Simulation summary

A Zn atom (bonded to 4 O; 3.53 Å from the defect) at an O vacancy holding one H (charge +1; as H on metal; the missing O was bonded to 2 Ga and 2 Zn; nearest metals Zn at 1.8 Å, Ga at 1.9 Å, Ga at 2.4 Å, Zn at 2.4 Å and Ga at 3.5 Å) in amorphous In-Ga-Zn oxide (In:Ga:Zn = 1:3:6) was studied in r²SCAN (remark: not checked against measurements; a learned potential made the glass; without the cell's charged background, about 0.2 eV higher per unit of positive charge; with the core hole its sign may differ), where its initial-state contribution to the Zn 1s binding energy shift from the average over Zn atoms in the defect-free film equals 0.33 eV and its initial-state chemical shift of the Zn 1s XPS binding energy from the same atom's defect-free value equals -0.02 eV.
A Zn atom (bonded to 4 O; 2.54 Å from the defect) at an O vacancy holding two H (charge +2; as one H on metal and a hydroxyl; the missing O was bonded to 4 Zn; nearest metals Zn at 1.7 Å, Zn at 2.0 Å, Zn at 2.2 Å, Zn at 2.6 Å and In at 3.1 Å) in a-In-Zn-O (cation ratio In:Zn = 1:5) was studied in r²SCAN (remark: not checked against measurements; a learned potential made the glass; includes a lasting rearrangement of the glass; without the cell's charged background, about 0.2 eV higher per unit of positive charge; with the core hole its sign may differ), where its initial-state contribution to the Zn 1s binding energy shift from the average over Zn atoms in the defect-free film equals 0.01 eV and its initial-state chemical shift of the Zn 1s XPS binding energy from the same atom's defect-free value equals 0.10 eV.
A Zn atom (bonded to 4 O; 2.50 Å from the defect) at interstitial H (charge -1; as a hydroxyl; nearest metals Zn at 2.5 Å, Zn at 2.6 Å, Zn at 2.7 Å, Zn at 2.8 Å and Zn at 2.9 Å) in a-In-Zn-O (cation ratio In:Zn = 1:2) was studied in r²SCAN (remark: not checked against measurements; a learned potential made the glass; it may ionize in a larger cell; metals trap two of the electrons, and in HSE06 such forms are almost never as stable as charge +1; includes a lasting rearrangement of the glass; without the cell's charged background, about 0.2 eV higher per unit of positive charge; with the core hole its sign may differ), where its initial-state contribution to the Zn 1s binding energy shift from the average over Zn atoms in the defect-free film equals 0.65 eV and its initial-state chemical shift of the Zn 1s XPS binding energy from the same atom's defect-free value equals 0.11 eV.
A Zn atom (bonded to 4 O; 3.32 Å from the defect) at an O vacancy holding one H (charge +1; as H on metal; the missing O was bonded to 2 Ga and 1 Zn; nearest metals Ga at 1.9 Å, Ga at 2.0 Å, Zn at 2.6 Å, Zn at 3.0 Å and Zn at 3.4 Å) in amorphous Ga-Zn oxide (Ga:Zn = 1:5) was studied in r²SCAN (remark: not checked against measurements; a learned potential made the glass; without the cell's charged background, about 0.2 eV higher per unit of positive charge; with the core hole its sign may differ), where its initial-state contribution to the Zn 1s binding energy shift from the average over Zn atoms in the defect-free film equals 0.27 eV and its initial-state chemical shift of the Zn 1s XPS binding energy from the same atom's defect-free value equals 0.12 eV.